RPBE gives the (100) surface plane of AgIn (#62) a surface energy γ of 0.31 J m⁻².

DFT (PBEsol) gives LaMnSi (#129) a G of 21 GPa and a modulus of elasticity of 57 GPa.

DFT (r2SCAN) gives the (001) surface plane of Ir₂TaGa (#123) a work function Φ of 4.60 eV.

r2SCAN+D4 gives NbWS₄ (#6) an average volume per atom of 18.8 Å³/atom.

DFT (r2SCAN) predicts that LiTi₃Rh₄ (#166) has a formation energy per atom of -0.78 eV atom⁻¹.

DFT (r2SCAN) gives Fe5B3 (I4/mcm) a mass per unit volume of 7.22 g/cc, a cohesion energy of 5.48 eV atom⁻¹ and an electronic density of states at the Fermi level N(EF) of 0.456 per eV per atom.

DFT (r2SCAN) gives the (10-14) surface of TiNbC2 (R-3m) a surface energy γ of 1.61 J m⁻².

DFT (r2SCAN) gives MgZr₃Tc₂ (#123) an elongation of the equilibrium crystal habit of 1, a Wulff shape flatness of 1.71, an area fraction of the dominant facet family in the Wulff shape of 38.1 %, a mean surface energy of the equilibrium morphology of 1.61 J m⁻², a 5 nm particle formation energy of -0.035 eV atom⁻¹ and a Wulff crystal sphericity of 0.89.

DFT (r2SCAN) predicts that the (210) surface plane of ZrCuSi (#62) has a surface energy γ of 1.81 J m⁻².

DFT (r2SCAN) gives CrPd₆Te₂ (#107) a formation energy per atom of -0.27 eV atom⁻¹.

DFT (r2SCAN) predicts that PtGaO₄ (#109) has a formation energy per atom of -1.14 eV atom⁻¹.

DFT (r2SCAN) predicts that CuHg₂AlTe₄ (#121) has a bulk modulus B of 47 GPa.